We ran MACE-MPA-0 (machine-learned potential) on Ca2SiTe4 in P2/m (remark: doubtful: it relaxed to a cell whose proportions differ from the given one's by over 8%) and found that its ΔE relative to the Cmmm configuration is 125.6 meV per atom.

We ran HSE on ZnSr4 in I4/mmm, no. 139 (biaxial ε∥ = -1.2%, (100) plane) and found that its density of states N(E) averaged over approximately EF ± 0.2 eV is 0.971 states/eV per atom, its strain energy per atom is 1.482 meV per atom and its average of the two in-plane principal stresses (tension taken as positive) is -0.398 GPa.

When Ta3SiC in Cmcm, no. 63 is calculated with vdW-DF, the density of states N(E) averaged over approximately EF ± 0.2 eV is 0.434 states/eV per atom.

We ran DFT-LDA on PtSnTiS6 in R3, no. 146 (biaxial ε∥ = -1%, (0001) plane) and found that its me* is 1.07 mₑ.

When IrBa3O5 in Immm, no. 71 is calculated with MACE-MPA-0 (machine-learned potential), the GH is 35.41 GPa, the Hill Young's modulus EH is 94.09 GPa, the Poisson's ratio (Hill) is 0.328, the aggregate compressional wave velocity VP is 4.362 km s⁻¹, the transverse elastic wave velocity in the polycrystal is 2.205 km s⁻¹ and the Debye temperature derived from elastic moduli is 284.4 K.

When Ag3PdSr4 in R-3m, no. 166 is calculated with GGA-PBEsol, the lowest zone-center optical phonon frequency (negative if imaginary) is 47.60 1/cm.

When Zn4CuMgO6 in P3, no. 143 is calculated with GGA-PBEsol, the net magnetic moment μ is 0.1 μ_B/atom.

When AlAg2O4 in I41/a, no. 88 is calculated with r²SCAN (remark: doubtful: the average over energy may be far from the value at the Fermi level itself, and can even change the other way), the density of states N(E) averaged over approximately EF ± 0.4 eV is 0.509 states/eV per atom.